DFT results

We ran PBEsol on Mn_Ti at the (131) twin boundary in C54 TiSi2 (boundary solute density of one atom per 0.73 nm², a, b and c assigned from shortest to longest axis) (remark: not checked against measurements) and found that its Rice-Wang ΔW_sep per solute, no solute migration to a better surface site after cleavage (< 0 embrittling) is -0.27 eV.
We ran harmonic transition-state theory on optB88-vdW//rev-vdW-DF2 on the reaction Ru(acac)2(CO)2* → Ru(CH3C(O)CHC(CH2)O)(acac)(CO)2* + H* on Ru(10-11) (acac: acetylacetonate) (remark: the same calculation in rev-vdW-DF2 missed its lab check on barriers; close to its periodic image, so may depend on the cell's size) and found that its log10 of the forward rate coefficient in s⁻¹ at 200 °C is 11.9, its log10 of the forward rate coefficient in s⁻¹ at 300 °C is 12.0, its log10 of the forward rate coefficient in s⁻¹ at 400 °C is 12.1, its log10 of the reverse rate constant in s⁻¹ at 300 °C, per site at unit coverages is 3.2 and its log10 of the reaction probability per gas-surface collision at 300 °C is 0.0.
When an O atom (bonded to 3 In and 1 Zn; 2.84 Å from the defect) at an O vacancy (charge 0; the missing O was bonded to 2 In and 2 Zn; nearest metals Zn at 1.6 Å, Zn at 1.8 Å, In at 1.8 Å, In at 2.5 Å and Zn at 3.7 Å) in amorphous 3:1:1 indium-gallium-zinc oxide is calculated with HSE06 on r²SCAN geometries (remark: such values missed their lab check; a learned potential made the glass), the electric quadrupole coupling constant C_Q of the O-17 nucleus is 2.96 MHz.
When Ti on Hf's site next to interstitial F in monoclinic HfO2 (P21/c) (charge -2, spin 1/2, about C1 symmetry, nucleus: O with 1 Ti at 1.99 Å and 2 Hf at 2.01 to 2.02 Å, 1.99 Å from the atom with the most spin) is calculated with r²SCAN on HSE06 geometries, the oxygen-17 quadrupole coupling constant (QCC) is 1.81 MHz and the spin-up minus spin-down electron count in the atom's Voronoi cell is 0.017 electrons.
When V(Si) in hafnon (hafnium silicate) (charge +2, spin 2, about Cs symmetry, nucleus: O with 1 O at 1.32 Å and 2 Hf at 2.27 to 2.81 Å, 5.44 Å from the atom with the most spin) is calculated with DD-PBE0 on HSE06 geometries (remark: a lower, rearranged state exists; the state is in doubt), the isotropic part of the ¹⁷O hyperfine tensor is -15.2 MHz, the ¹⁷O dipolar hyperfine coupling T (A∥ = a_iso + 2T) is -19.7 MHz, the oxygen-17 quadrupole coupling constant (QCC) is -13.5 MHz and the spin-up minus spin-down electron count in the atom's Voronoi cell is 0.477 electrons.
When an O atom (bonded to 3 In and 1 Ga; 2.70 Å from the defect) at an O vacancy holding two H (charge +2; as one H on metal and a hydroxyl; the missing O was bonded to 3 In and 1 Ga; nearest metals Ga at 2.0 Å, In at 2.1 Å, In at 2.2 Å, In at 2.4 Å and In at 3.6 Å) in amorphous In-Ga oxide (In:Ga = 3:1) is calculated with r²SCAN (remark: not checked against measurements; a learned potential made the glass; without the cell's charged background, about 0.2 eV higher per unit of positive charge; with the core hole its sign may differ), the initial-state O 1s core-level binding energy shift relative to the O average in the defect-free film is 0.62 eV and the change in the atom's initial-state O 1s binding energy on introducing the defect is 0.14 eV.
We ran r²SCAN with half a core hole on an O atom (neighbours Ga at 1.82 Å (which has 4 O), Ga at 1.84 Å (4 O), Ga at 1.99 Å (5 O)) in amorphous ternary oxide containing gallium and zinc in a mole ratio of 2 to 1 (melt-quench model no. 3, without defects, 1 eV smearing, energy calibration from the experimental ZnO peak position) (remark: such values missed their lab check; a learned potential made the glass) and found that its E_onset (O K-edge, σ = 0.25 Mb) is 533.11 eV, its spectral centroid E_c of the oxygen K-edge absorption in the range 528 to 548 eV is 539.44 eV, its location of the 1st of 2 maxima in the O K-edge absorption cross-section is 536.6 eV and its O K-edge absorption peak energy (2nd of 2 peaks) is 541.8 eV.
We ran r²SCAN+rVV10 on tetragonal (P42/nmc) ZrO2 with Al on 3.12% of the cation sites and H on 1.56% of the anion sites (stress-free, one quasi-random Zr31AlO63H cell) (remark: not checked against measurements) and found that its B_H is 188 GPa and its shear modulus G (VRH) is 70 GPa.
We ran r²SCAN+rVV10 on the reaction Sn-O + H2O → Sn-OH + H-O of one molecule with one Sn-O bond in SnO2 glass (representative scissile bond of 2.22 Å, attacked Sn center 7-fold coordinated by O, departing O 3-fold by Sn, angled 113° and 139° from that bond) (remark: a learned potential made the glass; the attacked bond doesn't fully break) and found that its ZPE correction to the TS energy (relative to the gas-phase molecule and the empty glass) is 0.12 eV.
When an O atom (neighbours Zn at 1.92 Å (which has 3 O), Ga at 2.10 Å (5 O), In at 2.10 Å (5 O), In at 2.58 Å (6 O); 3.3 Å from the defect) at an O vacancy (charge 0; the missing O was bonded to 1 In, 1 Ga and 1 Zn; nearest metals Ga at 1.5 Å, In at 1.7 Å, Zn at 2.3 Å, In at 3.2 Å and Zn at 3.4 Å) in amorphous 4:2:3 indium-gallium-zinc oxide (1 eV line broadening, absolute energy scale set by the measured peak of ZnO) is calculated with r²SCAN with a full core hole (remark: such values missed their lab check; a learned potential made the glass), the E_onset (O K-edge, σ = 0.25 Mb) is 531.58 eV, the spectral centroid E_c of the oxygen K-edge absorption in the range 528 to 548 eV is 538.18 eV, the location of the 1st of 3 maxima in the O K-edge absorption cross-section is 533.1 eV, the O K-edge absorption peak energy (2nd of 3 peaks) is 536.4 eV and the E_peak (O K-edge absorption, peak 3 of 3) is 540.2 eV.
When an unsupported 0.36-nm-thick nanosheet with (101) faces, made of tetragonal Ru2Al3 (I4/mmm, no. 139) (6 atomic planes thick, aluminum outermost on each side, initially 0.58 Å from the aluminum plane beneath, conduction along [010] at 300 K) is calculated with PBEsol on rescaled r²SCAN geometries (remark: not checked against measurements; partly reconstructed from the ideal cut), the width-normalized ballistic conductance is 2.99 G₀/nm, the ballistic conductance per unit cross-sectional area is 0.644 ×10¹⁵ S/m², the area-normalized ballistic conductance relative to bulk is 1.31 and the conductivity normalised by its bulk value at the same constant τ is 0.850.
We ran rev-vdW-DF2 on Cu in place of one Ti atom 3.8 Å below the Si/Ti-terminated Ti5Si3(0001) surface (remark: this method missed its lab check on pure metals) and found that its E_sub (Cu replacing Ti, solid Cu and Ti as references) is 1.43 eV.
When Sc on Hf's site in HfZrO4 (Pc) (polar orthorhombic phase, Hf and Zr in alternate (001) planes, charge +1, spin 1, about C1 symmetry, nucleus: O with 1 Sc at 2.15 Å, 1 Hf at 2.25 Å and 1 Zr at 2.27 Å, with the most spin, mean of 2 alike) is calculated with r²SCAN on HSE06 geometries (remark: a lower, rearranged state exists; in a test radical the isotropic part was over 25% off the all-electron value), the isotropic part of the ¹⁷O hyperfine tensor is -43.4 MHz and the ¹⁷O dipolar hyperfine coupling T (A∥ = a_iso + 2T) is -53.8 MHz.
When SiH2OC(CF3)(CHC(CF3)(O))* → SiHOC(CF3)(CHC(CF3)(O))* + H* on Rh(100) is calculated with RPBE//rev-vdW-DF2 (remark: the saddle is mainly another motion than the bond's breaking; further bonds break past the saddle), the forward activation barrier from the adsorbed reactant is 0.03 eV.
We ran PBEsol on an adsorbed Ti monomer on compressively strained Ir(111) (1.5%, biaxial) (remark: the same calculation in r2SCAN+rVV10 missed its lab check on metal adatoms) and found that its atomic adsorption energy with respect to the isolated atom (negative means binding) is -7.052 eV.
When Mo-site La in free-standing 2H-MoSe2 single layer is calculated with r²SCAN+rVV10 (remark: a lower bound, as the guest's own compounds aren't counted; not checked against measurements), the formation energy when neutral (Mo-rich, with La from double-hcp La) is 1.19 eV and the formation energy when neutral (Se-rich, with La from double-hcp La) is -0.86 eV.
When an extra Rh atom in amorphous Zr2Al2O7 (charge +1, mean over cells' lowest sites) is calculated with r²SCAN (remark: a learned potential made the glass), the Bader partial charge of rhodium is 0.48 e and the M_tot is 0.0 μB.
When the band of the B-O stretch of O bonded to B and Si (mixed with the B-O stretch of O bonded to B and Hf; one mode per cell) at the reacting site after the step B-O-H* + HfCl4 → B-O-HfCl3* + HCl (earlier: BCl3 binds at O-H and loses Cl as HCl, then H2O replaces the grafted group's Cl with OH, releasing HCl (twice)) on OH-terminated α-cristobalite SiO2(101) with 4.9 single Si-OH groups per nm² (1.6 nm² per periodic cell) is calculated with PBEsol (remark: not checked against measurements; the product may have lower forms; rough, from few k-points), the integrated IR absorption intensity per cell, summed over both in-plane polarisations is 690 km/mol.
We ran r²SCAN ΔSCF on a Zr atom (bonded to 5 O at 2.06 to 2.33 Å and 2 N at 2.09 to 2.73 Å; bonded to the added N; 2.7 Å into the amorphous ZrO2 from the electrode's outer plane) at N on O's site (2.0 Å into the amorphous ZrO2 from the electrode's outer plane) in a stack of amorphous ZrO2 sandwiched between TiN(001) electrodes with 5.2 additional O atoms/nm² (remark: atoms' shifts narrowly missed their lab check; one small model of the interface) and found that its Zr 3d binding energy shift with respect to the same atom without the defect is -0.42 eV.
When La(Zr)–La(Zr) in monoclinic zirconium dioxide (charge -1, spin 1/2, about C1 symmetry, nucleus: La with 7 O at 2.21 to 2.54 Å, part of the defect, 2.54 Å from the atom with the most spin) is calculated with HSE06 (remark: this charge is never the stable one), the spin-up minus spin-down electron count in the atom's Voronoi cell is 0.004 electrons, the local s-channel spin population (PAW-sphere projection) is 0.001 electrons, the p-orbital spin population in the atom's PAW sphere is 0.005 electrons and the d contribution to the site's PAW-sphere spin magnetisation is -0.003 electrons.
When OH-terminated MgO(111) (initial bridging hydroxyl density 13.1 nm⁻²) with 9.8 OH/nm² exchanged for Cl (0.92 nm² slab cell) is calculated with RPBE//r²SCAN+rVV10 (remark: a rebuilt layer, which a real surface needn't reach), the ΔE_vac vs. the unmodified surface (referenced to the potential deep in the slab) is 3.19 eV.
When F(O)–F(O) in cubic yttria (charge state +1, total spin 1/2, approximate point group C1) is calculated with r²SCAN on HSE06 geometries (remark: this charge is never the stable one), the total net spin on fluorine atoms is 0.18 electrons, the total net spin on oxygen atoms is 0.29 electrons and the total net spin on yttrium atoms is 0.53 electrons.
When perovskite SrZrO3 with 1 Bi and 1 K co-substituted on the Sr site in 8 formula units (lowest-energy configuration found, zero stress, space group Pm, pseudocubic axes a ≤ b ≤ c, single-domain response at 0 K and constant strain) is calculated with LDA (remark: not checked against measurements; functionals give different space groups; the cell is polar, so this may be a frozen ferroelectric's response), the ε_r along a between E = −1 and +1 MV/cm is 69.9, the electric-field-induced polarisation in the a direction at 1 MV/cm is 6.10 μC/cm2 and the energy-storage density W at E = 1 MV/cm (E ∥ a) is 3.63 J/cm³.
We ran rev-vdW-DF2 on the adsorbate cyclo[C(CH2CH3)CH2CH2CH2CH2] on a RuAl(110) slab with Al and Ru both in the terminating layer (remark: some starts fell apart, so it may be short-lived) and found that its shortest interfacial H–Ru bond, adsorbate H to surface Ru is 1.77 Å, its shortest interfacial C–Ru bond, adsorbate C to surface Ru is 2.24 Å, its maximum C-C bond length within the adsorbate is 1.55 Å and its r_max(C–H), adsorbate-internal bonds is 1.26 Å.
We ran PBEsol ΔSCF on r²SCAN geometries on Sc(Ga) in zinc-blende gallium arsenide (F-43m, no. 216) (charge 0, atom: Ga with 4 As at 2.44 to 2.46 Å, 4.0 Å from the defect) (remark: such values missed their lab check, which had only other elements; one k-point can split like atoms by about 0.3 eV) and found that its Ga 2p core-level shift (CLS) referenced to the ideal bulk crystal is 0.00 eV.
We ran PBEsol on randomly placed V atoms on Ni sites in NiSi (Pnma) (3.1 per 100 lattice sites, or 6% of the Ni sites, begun with parallel moments) and found that its typical V–V nearest-neighbor distance is 4.16 Å, its typical nearest-neighbor distance from V to Ni is 2.64 Å, its typical nearest-neighbor distance from V to Si is 2.33 Å, its typical Ni–Ni nearest-neighbor distance is 2.64 Å, its typical nearest-neighbor distance from Ni to Si is 2.27 Å and its typical Si–Si nearest-neighbor distance is 2.62 Å.
We ran r²SCAN+rVV10 on the reaction Si-O + H2 → Si-H + H-O of one molecule with one Si-O bond in ZrSiO4 glass (local environment of one typical 1.67 Å bond: 4 O around the attacked Si, 1 Si and 2 Zr around the leaving O, whose remaining bonds make 126° and 129° with that bond) (remark: this method missed its lab check on reaction energies; a learned potential made the glass; the search is unsure in glasses with a metal) and found that its Δ_rE relative to the infinitely separated molecule and glass, negative if exoergic is 1.99 eV.
We ran HSE06 on r²SCAN geometries on an O atom (bonded to 3 Ga at 1.85 to 1.88 Å) (the higher in coupling of 2 such) in Ga2O3 in the amorphous phase (quenched sample no. 8, free of defects) (remark: such values missed their lab check; a learned potential made the glass) and found that its electric quadrupole coupling constant C_Q of the O-17 nucleus is 5.60 MHz.
When the aqueous oxidation of the Si-H bond of Si-H at a corner of a ten-atom cage cut from silicon and capped with H, as on a (111) face (a cluster model of silicon) by peracetic acid with HF (3 further explicit waters, etchant at 1 mol/L, its parts already together, one-step oxidation) is calculated with PBE0-D3(BJ)/SMD//B3LYP-D4 (remark: this method missed its lab check; the change with temperature is unreliable; another saddle is lower in this method), the per-bond log10 TST rate (rate in s⁻¹) for 1 M preassociated etchant at T = 80 °C is -5.5.
When the etch step (*Ge)(*GeH)GeF2 → the surface without it + GeF2(g) (GeF2 leaving; once the site has reacted with 1 HF) on Ge(110), with one H on each top Ge atom (1.36 nm² cell) is calculated with HSE06-D3(BJ)//r²SCAN+rVV10 (remark: its k-points omit Γ, so the gap may be too wide), the calculated HOMO–LUMO gap of the thin slab before the step, including surface states is 2.41 eV, the energy of the highest occupied state of the initial slab, referenced to vacuum is -5.41 eV, the position of the slab's lowest empty level prior to reaction, with the vacuum level set to zero is -3.01 eV, the calculated thin-slab bandgap (transition state, surface states included) is 1.11 eV, the calculated E_LUMO − E_HOMO of the reacted thin slab (surface states counted, any gas product removed) is 1.76 eV and the highest occupied energy level of the slab relative to vacuum after the reaction step and removal of any gaseous product is -5.18 eV.
We ran RPBE//rev-vdW-DF2 on the reaction AlCl* → Al* + Cl* on Al/Rh-terminated RhAl(110) precovered with 7.9 P per nm² (1.01 nm² cell) (remark: the layer has a lower arrangement that the search missed; the barrier may be too high, as the path starts above the reactants' lowest state; the surface itself rearranges; counts from the reactant's rearranged layer; the top may be too high, as its layer is in a higher form than the reactant's; the search may have missed a lower arrangement of the layer) and found that its E_TS − E(gas-phase reactant) is 0.58 eV and its ΔΔE_TS (covered − clean, each vs. gas phase) is 1.98 eV.
When the reaction MoH2Cp2(g) + 2 SiH4(g) → MoSi2(s) + 10/3 C2H2(g) + 10/3 CH4(g) is calculated with RPBE//rev-vdW-DF2 (remark: this method missed its lab check, putting depositions too far uphill), the reaction energy from total electronic energies is 0.60 eV, the ΔG_rxn (200 °C, each gas at 1 bar) is -1.84 eV, the ΔG_rxn (300 °C, each gas at 1 bar) is -2.42 eV and the ΔG_rxn (400 °C, each gas at 1 bar) is -2.99 eV.